| crystal | symmetry | system | functional | remark | result |
|---|---|---|---|---|---|
| Fe₄Ti₂O₉ (101̄4) | P3̄ | - | r2SCAN | - | electron work function 4.99 eV |
| IrAl₁₅Bi₈As₈ | C2 | - | r2SCAN+rVV10 | - | density ρ 5.59 g cm⁻³; signed distance to the hull of all other phases (positive above) 212 meV per atom; cohesive energy E_c 3.58 eV per atom |
| Mn₅Al₂Ge | I4/mmm | - | r2SCAN | - | V/N 13.8 Å³ per atom |
| Sc₃PbN | Pm3̄m | - | r2SCAN+rVV10 | - | B_0 114 GPa |
| spinel MgCr₂S₄ | - | - | r2SCAN | - | modulus of rigidity 36 GPa; elastic modulus 95 GPa |
| Ti₂CuAl₃ | R3̄m | - | r2SCAN | - | modulus of rigidity 93 GPa; elastic modulus 225 GPa |
| Ba₂VN₃ | Cmce | - | derived from HSE06, and from the study of doping limits (r2SCAN, against HSE06's band edges) | - | separation of the n-type and p-type Fermi-level pinning energies 2.64 eV |
| LaY₇O₁₂ | C2/c | - | HSE06 | - | calculated smallest valence-to-conduction band separation at the same k-point 5.61 eV |
| Mn₂V₃O₈ | C2/m | - | HSE06 | - | calculated smallest valence-to-conduction band separation at the same k-point 2.60 eV; density ρ 4.56 g cm⁻³; signed distance to the hull of all other phases (positive above) 26 meV per atom |
| gasparite-(La) (LaAsO₄) | - | - | r2SCAN | - | donor level depth E_C − E_D (hydrogenic model) 69.34 meV; hydrogenic donor radius 8.1 Å; static dielectric constant for point-charge screening 13.2 |
| PtTl | P6₃/mmc | - | r2SCAN | - | V/N 21.8 Å³ per atom |
| MAX-phase Zr₂GaC | - | Brᵢ center | r2SCAN | with one Ga atom pushed out of its site, with the framework broken | E_bind (single Br interstitial) 1.82 eV |
| SrMg₅ | Pmma | - | r2SCAN | - | formation enthalpy 0.02 eV per atom |
| Rb₂Te₂ | P6̄2m | - | r2SCAN+rVV10 | - | formation enthalpy -1.00 eV per atom |
| Ni₄Ir (121) | I4/m | - | RPBE | - | RPBE adsorption energy of O 0.43 eV |
| Ba₂In₂O₅ | Ima2 | - | G0W0 from r2SCAN (with r2SCAN's spin-orbit coupling added) | - | lowest direct bandgap relative to the fundamental bandgap (one-shot GW with spin-orbit interaction) 0.00 eV |
| Hf₅N₂ | C2/c | - | PBEsol | - | magnetization M 0.00 μ_B/atom |
| La₆Sn₃O₂ (001) | I4/mmm | - | r2SCAN | - | electron work function 2.79 eV |
| SrHfO₃ (101) | Pnma | - | r2SCAN+rVV10 | - | surface energy per unit area 1.52 J/m² |
| PbSi₇N₁₀ | Pc | - | r2SCAN | - | density ρ 4.21 g cm⁻³; signed distance to the hull of all other phases (positive above) 67 meV per atom; cohesive energy E_c 5.73 eV per atom |
| Ca8La8Co7CrNb8O48 | P1 | - | r2SCAN+U | - | magnetization M 0.01 μ_B/atom |
| Cu₇Si (0001) | P6̄m2 | - | r2SCAN | - | surface energy per unit area 1.45 J/m² |
| Bi2O2Se | I4/mmm | - | r2SCAN+rVV10 | - | density ρ 9.58 g cm⁻³; signed distance to the hull of all other phases (positive above) -70 meV per atom; cohesive energy E_c 3.81 eV per atom |
| W₂₃OsRh₄₈ | Pm | - | r2SCAN | - | magnetization M 0.00 μ_B/atom |
| SrYScTe4 | P2/m | - | HSE06 | - | calculated band gap 1.05 eV |
| LaAu | Cmcm | - | r2SCAN | - | V/N 27.7 Å³ per atom |
| pyrochlore Lu₂V₂O₇ | Fd3̄m | - | r2SCAN | - | density ρ 7.72 g cm⁻³; signed distance to the hull of all other phases (positive above) 45 meV per atom; cohesive energy E_c 6.66 eV per atom |
| MgSb₂(PO₄)₂(OH)₂ | P1 | - | r2SCAN | - | B_0 34 GPa |
| Rh2O3(II)-type In₂O₃ | - | - | r2SCAN+rVV10, averaged at 300 K | - | avg. m_h* 4.62 m0 |
| Sc₃Ni | Pnma | - | r2SCAN | - | density ρ 3.92 g cm⁻³; signed distance to the hull of all other phases (positive above) -5 meV per atom; cohesive energy E_c 4.44 eV per atom; electronic density of states at the Fermi level N(E_F) 1.09 per eV per atom |
| CuCd₂GaTe₄ | I4̄ | - | r2SCAN+rVV10 | - | density ρ 5.90 g cm⁻³; signed distance to the hull of all other phases (positive above) 12 meV per atom; cohesive energy E_c 2.87 eV per atom |
| CaAg (010) | Cmcm | - | RPBE | - | RPBE adsorption energy of H -0.15 eV; ΔE_OH* (RPBE) -1.65 eV; RPBE adsorption energy of H relative to that of OH 1.51 eV |